## ordered In$_{0.125}$Ga$_{0.875}$P in P3m1, +3% biaxial strain parallel to (0001)
PBE results
calculated smallest valence-to-conduction band gap at the same k-point: 0.656 eV

## SnSi7 in Pmm2, at 2 GPa
GW (G0W0@PBE) results
remark: doubtful: the step to a band edge, which was taken from another method's bands, may not hold here
calculated smallest valence-to-conduction band gap at the same k-point: 0.788 eV

## TiSi$_{2}$O$_{6}$ in C2, +0.5% biaxial strain parallel to (100)
PBEsol results
a: 9.389 Å
b lattice parameter: 4.990 Å
length of lattice vector c: 5.717 Å
crystallographic density D$_{x}$: 2.481 g/cm3
avg. NN distance r$_{NN}$: 1.647 Å
shortest Ti–neighbor distance in the first coordination shell: 1.802 Å

## LaMnO$_{3}$ in Pm-3m, at 12 GPa
LDA results
magnetic moment per atom: 0.61 μ_B/atom